Al<sub>3</sub>Co<sub>3</sub>Li<sub>3</sub>Nb<sub>2</sub>V (space group Cc); GGA-PBEsol; bulk modulus: 137 GPa
Au<sub>3</sub>S<sub>2</sub>Se<sub>2</sub>Ta (space group Cmm2); GGA-PBEsol; bulk modulus: 39 GPa
Nb<sub>2</sub>CuC (niobium copper carbide) (space group P6<sub>3</sub>/mmc); PET-OMat-S (machine-learned potential); bulk modulus: 160 GPa
ordered TaSe<sub>1.25</sub>S<sub>0.75</sub> (space group Cm); r²SCAN+D3(BJ); bulk modulus: 43 GPa